Zn3HfMg2, slab cut parallel to the (101) plane, about 12 Å thick ({310} on the underlying cubic axes)
functional: DFT (r2SCAN)
work function: 4.06 eV

VRbN2 [Fd-3m]
functional: r²SCAN+D3(BJ)
formation energy: -0.96 eV/atom

(11-20)-oriented TiWSiC3 surface [P3m1], 4.7 Å film
functional: DFT (PBEsol)
electron affinity: 4.42 eV

AgNa2SbBr6 [R3], S replacing Br (site 1 of 2), 1 in 24
functional: DFT (r2SCAN)
lattice constant a: 7.244 Å
lattice constant c: 19.57 Å
mean distance from the doped site to its 4 nearest neighbours: 2.690 Å
change in volume per atom: -0.887 %

Pt5Ni3Si4 [I-42m]
functional: DFT (PBEsol)
longitudinal speed of sound in a polycrystal: 4.734 km/s
transverse speed of sound in a polycrystal: 1.971 km/s
elastic Debye temperature: 274.4 K

Zr3HfSb2As2 [P3m1], neutral missing Zr atom (site 2 of 3), 32-atom cell, from the pure elements
functional: BEEF-vdW
remark: doubtful: it includes the strain energy of another functional's geometry
formation energy: 2.63 eV

Al2Pd4YCa [P-6m2]
functional: DFT (PBEsol)
calculated band gap: 0.00 eV

WMo4N5 [P-6m2], neutral Mo vacancy (site 1 of 2), 40-atom cell
functional: optB86b-vdW
remark: doubtful: the cells may differ in a second way, such as a distortion that only some of them made, so their differences needn't come from the stated change
density of states within about 0.4 eV of the Fermi level: 0.457 states/eV per atom

MnMg15 [P-6m2], neutral missing Mg atom (site 5 of 5), 48-atom cell
functional: DFT (PBEsol)
mean outward shift of the defect site's first shell of neighbours: -0.039 Å
largest shift of a host atom: 0.132 Å

RuCuZn2, (110) film, about 8 Å thick
functional: DFT (PBEsol)
work function: 4.71 eV

(11-20)-oriented Cd3Mg2S4Se surface [R3m], 4.1 Å film
functional: MS-PBEl
ionization energy: 6.01 eV

Nb2CN [P-6m2]
functional: HSE03
density of states within about 0.4 eV of the Fermi level: 0.341 states/eV per atom

CsC8 [P6/mmm], (10-10) surface, 12.9 Å film
functional: rSCAN
remark: doubtful: it includes the strain energy of another functional's geometry
surface energy: 2.48 J/m2

(10-10)-oriented Al3CrLa3Ge2 surface [P-62m], 12.4 Å film
functional: hybrid DFT (HSE06)
density of states within about 0.2 eV of the Fermi level: 0.207 states/eV per atom
spin polarisation near the Fermi level: 4.12 %
largest spin moment on one atom: 3.865 μB

Pd4Pt2CoAl2 [Cm]
functional: DFT (r2SCAN)
remark: doubtful: the run may have ended in a false, metastable or unconverged electronic or spin state
formation energy: -0.58 eV/atom

(110)-oriented BiZrHf surface [I4mm], 7.9 Å film
functional: r²SCAN+SOC
work function: 3.74 eV

(010)-oriented AlTi surface [Pmma], 17.4 Å film
functional: hybrid DFT (HSE06)
work function: 4.02 eV

Rh3CoNi12 [P4/mmm]
functional: PBEsol+DMFT
largest lasting moment of a d shell in the paramagnet: 1.509 μB
largest instantaneous moment of a d shell: 1.838 μB

(100)-oriented AlCu5Ni2Pt2 surface [C2], 4.2 Å film
functional: hybrid DFT (HSE06)
remark: doubtful: it includes the strain energy of another functional's geometry
surface energy: 1.52 J/m2

(010)-oriented Sc2Fe2CSn2 surface [C2/m], 8.4 Å film
functional: DFT (r2SCAN)
mean distance to the nearest neighbour: 2.193 Å
distance between the film's outermost nuclei: 7.054 Å
shortest distance between two atoms: 1.805 Å

Ba3Cu2Si4 [C2/m]
functional: DFT (PBEsol)
remark: without LO-TO splitting
highest zone-center phonon frequency: 369 cm-1

YPt3P [I4mm]
functional: WC
density of states within about 0.4 eV of the Fermi level: 0.413 states/eV per atom

(001)-oriented TaTiO4 surface [P2/c], 5.0 Å film
functional: r²SCAN+rVV10
net magnetic moment: 0.17 μB/atom

(001)-oriented WNb surface [P4/nmm], 19.4 Å film
functional: hybrid DFT (HSE06)
calculated band gap: 0.00 eV

MnNa2TeO6 [R3], F replacing O (3-fold site), 1 in 24
functional: hybrid DFT (HSE06)
substitution energy: -1.55 eV

(100)-oriented Al2InAs2Sb surface [I-4m2], 6.3 Å film
functional: hybrid DFT (HSE06)
surface energy: 0.68 J/m2

(11-20)-oriented Zn2Cd2KAs3 surface [R-3m], 8.4 Å film
functional: SG4
electron affinity: 3.35 eV

Ir4LaSrGe4 [P4/mmm], neutral missing Ge atom (site 1 of 2), 30-atom cell, from the pure elements
functional: vdW-DF2
remark: doubtful: it includes the strain energy of another functional's geometry
formation energy: 0.72 eV

RuZr3O, slab cut parallel to the (110) plane, about 9 Å thick (on the ordered crystal's own axes), with Hf for the outermost Zr
functional: DFT (PBEsol)
work function: 3.47 eV

ZrBrCl [R3m]
functional: N12-SX
calculated smallest direct gap: 2.027 eV

Ga5NAs4 [Imm2]
functional: OFR2
density of states within about 0.4 eV of the Fermi level: 0.029 states/eV per atom

CoFeTa4 [I422], neutral Ta-on-Fe antisite, 24-atom cell, from the pure elements
functional: DFT (r2SCAN)
formation energy: 1.89 eV